Simulation summary

compound, space group, case, method, remark, result
Co2AlSn2, "P-3m1, trigonal", -, MACE-MPA-0 (machine-learned potential), -, mean atomic volume 16.1 Å3/atom
HfMnIrRh, F-43m, -, RPA@PBEsol, doubtful: it includes the strain energy of another functional's geometry, E_f -0.75 eV atom⁻¹
ordered Mg0.25Zn0.75Po, "P-43m, cubic", -, PET-MAD-S 1.6+D3(BJ) (machine-learned potential), -, mean atomic volume 32.3 Å3/atom
C13H16Ru, P212121, at 8 GPa, r2SCAN+D3(BJ), doubtful, hole effective mass mh* harmonically averaged over directions 4.820 mₑ
MgCdZn5O7, "R3m, rhombohedral", -, HSE06, -, calculated min. direct gap 1.951 eV
MgHfO3, P4mm, -, PBE0, -, calculated min. direct gap 4.545 eV
Ti5Mo4, "P-3m1, trigonal", -, MS-B86bl, -, DOS within ~0.2 eV of EF 1.130 states/eV per atom
PdAg2CuIn2, "P3m1, trigonal", -, SOGGA, -, mean atomic volume 16.6 Å3/atom
Rb3NaAu2Bi2, "Pm, monoclinic", -, GGA-PBEsol, -, calculated min. direct gap 0.696 eV
KSbBr4, "C2/m, monoclinic", -, HSE06+D3(BJ), -, calculated min. direct gap 2.520 eV; hole effective mass mh* harmonically averaged over directions 0.812 mₑ
dimorphite (tetraarsenic trisulfide), -, under biaxial strain of -1% in the (001) plane, SevenNet-0+D3(BJ) (machine-learned potential), doubtful: it relaxed to a cell whose proportions differ from the given one's by over 8%, strain energy 0.226 meV atom⁻¹; avg. in-plane stress (+ = tension) -0.156 GPa
L12 Ni3Sn, Pm-3m, -0.5% biaxial strain in the (001) plane, GGA-PBEsol, "doubtful: the average over energy may be far from the value at the Fermi level itself, and can even change the other way", DOS within ~0.2 eV of EF 0.694 states/eV per atom
C17H22B10, "P-1, triclinic", at a pressure of 1 GPa, PBE0, -, calculated energy gap 3.33 eV
NiAs-type titanium(II) telluride, "P6_3/mmc, hexagonal", at a pressure of 4.5 GPa, HSE06, -, DOS within ~0.2 eV of EF 0.384 states/eV per atom; mean Fermi speed 2.833 10⁵ m/s
Pd3Cu2AgIn2, "R3m, rhombohedral", -, optB88-vdW, -, DOS within ~0.2 eV of EF 0.354 states/eV per atom
C14H16N2S6, "P-1, triclinic", at a pressure of 4 GPa, HISS, -, calculated min. direct gap 1.977 eV